DFT results

Zr2TiGeO8 (P2), Al substituting for Ge, 1 in 4 by DFT-HSE06 → a-axis lattice constant 5.401 Å, lattice constant b 5.464 Å, c 5.747 Å, doped-site bond distance d_avg, averaged over the 6 nearest neighbours 1.920 Å, relative change in volume per atom 0.133 %
MgCd2Hg2Te5 (Cm), In substituting for Cd (site 2 of 2), 1 in 6 by DFT-r2SCAN → a-axis lattice constant 8.100 Å, lattice constant b 4.671 Å, c 18.93 Å, doped-site bond distance d_avg, averaged over the 4 nearest neighbours 2.891 Å, relative change in volume per atom 1.188 %
SrMg₃Cu₈ (P3m1), Mn substituting for Cu (next to 6 Cu, 3 Mg and 3 Sr), 1 in 24 by DFT-r2SCAN → a-axis lattice constant 5.044 Å, c 8.424 Å, doped-site bond distance d_avg, averaged over the 12 nearest neighbours 2.840 Å, relative change in volume per atom 1.013 %
Li₂AlBS₄ (I-4), Si substituting for B, 1 in 8 by DFT-r2SCAN → a-axis lattice constant 5.492 Å, c 9.340 Å